{"compound": "gas-phase abstraction WH2Cp2 + CF3 → WHCp2 + CHF3", "method": "PBE0-D3(BJ)//ωB97X-D3(BJ)", "remark": "the same calculation in ωB97M-V missed its lab check on transition metals' reaction enthalpies; strong spin-orbit coupling is left out", "ΔH of reaction at 298 K [kJ mol⁻¹]": -128.9}
{"compound": "4H-silicon carbide", "space_group": "P63mc, no. 186", "system": "B-Be pair (B_Si–Be_Si), 4H structure, charge state -1, defect point group C1", "method": "HSE06 at r²SCAN's lattice", "shortest B–C bond length at the defect [Å]": 1.589, "average Be–C bond length over 3 bonds to the defect Be [Å]": 1.796}
{"compound": "gallium nitride", "system": "B-Be pair (B_Ga–Be_Ga), charge 0, Cs symmetry, local vibrational mode: the 7th highest of 11, in a phonon gap", "method": "r²SCAN", "remark": "its lab check passed, but had no case like this", "¹¹B→¹⁰B isotope shift of the harmonic frequency for the defect's B atom [1/cm]": 3.8}
{"compound": "amorphous In-Zn-O with In:Zn = 5:1", "system": "O atom (neighbours In at 2.11 Å (which has 5 O), In at 2.25 Å (6 O), In at 2.30 Å (5 O), In at 2.34 Å (6 O); 2.25 Å from the defect) at an O vacancy (charge +2; the missing O was bonded to 4 In; nearest metals In at 2.3 Å, In at 2.7 Å, In at 2.7 Å, In at 2.8 Å and In at 3.4 Å)", "method": "r²SCAN with half a core hole", "remark": "such values missed their lab check; a learned potential made the glass", "oxygen K-edge absorption threshold shift ΔE relative to the same atom in the absence of the defect [eV]": 0.21, "shift in the center of gravity of the O K-edge absorption relative to the same atom without the defect [eV]": -0.44}
{"compound": "cubic Al8SbAs7", "space_group": "F-43m, no. 216", "system": "substitutional F impurity at the As site (F_As), ordered alloy, 24g site, 4 Al neighbours at a mean 2.47 Å", "method": "HSE06", "charge-state transition level (+2/0) referenced to the VBM [eV]": 0.61, "charge-state transition level (+2/0) under the CBM [eV]": 1.05}
{"compound": "N2H4* dissociation to 2 NH2* on Mo(110) with 2.3 ethylcyclopentadienyl (EtCp) per nm²", "system": "cell cross-section 1.75 nm^2", "method": "optB88-vdW//rev-vdW-DF2", "remark": "the same calculation in rev-vdW-DF2 missed its lab check on clean surfaces' barriers; the clean surface's cell may differ in width", "ETS(covered) − ETS(clean), both relative to the gas phase [eV]": 0.76}
{"compound": "gas-phase oxidative addition Ir(acac)(cod) + CH4 → IrH(acac)(CH3)(cod)", "system": "acac: acetylacetonate, cod: 1,5-cyclooctadiene", "method": "r²SCAN-D4//ωB97X-D3(BJ)", "remark": "the same calculation in ωB97M-V missed its lab check on transition metals' reaction enthalpies; a species has a lower, rearranged form", "ΔH of reaction at 298 K [kJ mol⁻¹]": 47.3}
{"compound": "amorphous In-Ga-O with In:Ga = 1:5", "system": "O atom (neighbours Ga at 1.87 Å (which has 4 O), Ga at 1.88 Å (4 O), Ga at 1.97 Å (4 O); 1.99 Å from the defect) at an O vacancy (charge +2; the missing O was bonded to 1 In and 2 Ga; nearest metals Ga at 2.1 Å, Ga at 2.3 Å, In at 2.4 Å, Ga at 3.1 Å and Ga at 3.2 Å), spectral broadening 1 eV, measured ZnO peak used as the energy calibration standard", "method": "r²SCAN with a full core hole", "remark": "not checked against measurements; a learned potential made the glass; includes a lasting rearrangement of the glass", "cross section at the 1st of 2 maxima in the O K-edge NEXAFS spectrum [Mb]": 1.53, "σ_peak (O K-edge, 2nd of 2 peaks) [Mb]": 0.82}
{"compound": "TiN(111)/o-Hf0.5Zr0.5O2/TiN(111) capacitor", "system": "N atom (bonded to 4 Ti at 1.85 to 2.42 Å; 2.2 Å from the defect's centre; 0.4 Å into the electrode from the electrode's outer plane that the polarization points towards) at interstitial O (2.6 Å into the electrode from the electrode's outer plane that the polarization points towards) in a stack", "method": "LAK ΔSCF on r²SCAN geometries", "remark": "atoms' shifts narrowly missed their lab check; one small model of the interface; a lower structure may be missing; the stack's own moments are left out", "ΔEB(N 1s) relative to the same atom in the defect-free system [eV]": -1.23}
{"compound": "hexagonal ruthenium", "space_group": "P63/mmc, no. 194", "system": "pair of Mn atoms, each substituting for Ru,, separated by 2.71 Å in a supercell with 96 lattice sites, nominal site-to-site distance 2.71 Å, 4 host atoms adjacent to both, local moments oppositely aligned", "method": "PBEsol on rescaled r²SCAN geometries", "remark": "the same calculation in r2SCAN missed its lab check on indium's pairs in Cu and Ag; the functionals find different magnetic states", "E_bind (> 0 attractive, < 0 repulsive) [eV]": -0.035}
{"compound": "RuCp2 adsorbed on chlorinated α-Al2O3(0001), with 5.1 terminal Cl and 5.1 bridging OH per nm²", "system": "molecularly adsorbed at 0.73 per nm²", "method": "rev-vdW-DF2//r²SCAN+rVV10", "remark": "not checked against measurements", "adsorption energy (negative if bound) [eV]": -0.29}
{"compound": "α-cristobalite SiO2(101) with 4.9 single silanols per nm²", "system": "band of the symmetric Si-Cl stretch of Cl bonded to Si (one mode per cell) at the reacting site after the step O-SiMe3* + Si2Cl6 → O-Si(SiCl3)Cl2* + SiMe3Cl (earlier: SiMe3(NMe2) binds at O-H and loses NMe2 as HNMe2; SiCl3 = trichlorosilyl), 1.6 nm² cell", "method": "rev-vdW-DF2", "remark": "such values missed their lab check in r2SCAN+rVV10; the product may have lower forms; less sure, as it couples to atoms that were held", "harmonic vibrational frequency [1/cm]": 454}
{"compound": "amorphous In-Ga-Zn oxide (In:Ga:Zn = 3:2:1)", "system": "Ga atom (bonded to 4 O at 1.83 to 1.89 Å) (the lower in coupling of 2 such), defect-free, quenched sample 8", "method": "LAK on r²SCAN geometries", "remark": "such values missed their lab check; a learned potential made the glass", "nuclear quadrupole coupling constant C_Q of ⁷¹Ga [MHz]": -18.8}
{"compound": "reaction SiH3N(CH3)2* → SiH2N(CH3)2* + H* on Si-terminated NbSi2(10-12) precovered with 3.9 CH3O per nm²", "system": "cell cross-section 1.53 nm^2", "method": "harmonic transition-state theory on optB88-vdW//rev-vdW-DF2", "remark": "the same calculation in rev-vdW-DF2 missed its lab check on clean surfaces' barriers; the layer rearranges into a higher form than its reference, and a lower one may exist; may be too fast, as any rise to the separated fragments isn't counted", "log10 γ (reaction probability per gas-phase collision with the surface, no blocking by the layer, 300 °C)": 0.0}
{"compound": "reaction TaH3Cp2(g) + 4 SiHCl3(g) + 13/6 H2(g) → TaSi2(s) + 10/3 CH3CCH(g) + 2 SiCl2(g) + 8 HCl(g)", "method": "optB88-vdW//rev-vdW-DF2", "remark": "this method missed its lab check, putting depositions too far uphill", "electronic energy of reaction [eV]": 13.16, "Gibbs reaction energy at 200 °C, all gases at 1 bar each [eV]": 8.06, "Gibbs reaction energy at 300 °C, all gases at 1 bar each [eV]": 7.03, "Gibbs reaction energy at 400 °C, all gases at 1 bar each [eV]": 6.01}
{"compound": "cubic yttria", "system": "substitutional Al impurity at the Y site (Al_Y), charge -1, spin 1/2, on the Y site with 6 O at a mean 2.28 Å, about C1 symmetry, nucleus: O with 1 Al at 1.85 Å and 3 Y at 2.42 to 2.47 Å, 2.47 Å from the atom with the most spin", "method": "HSE06", "oxygen-17 hyperfine interaction tensor eigenvalue closest to zero [MHz]": -17.8, "¹⁷O HFC principal value Aii (second largest in magnitude) [MHz]": -18.3, "largest-magnitude principal value of the ¹⁷O hyperfine tensor [MHz]": -24.6, "A_iso^core(¹⁷O) [MHz]": 1.02}